Simulation summary

H1 S1 in P41212, tetragonal by rev-vdW-DF2 → formation enthalpy -0.1 eV atom⁻¹
Pb5 Si3 in R3m, rhombohedral by DFT (PBEsol) → formation enthalpy 0.4 eV atom⁻¹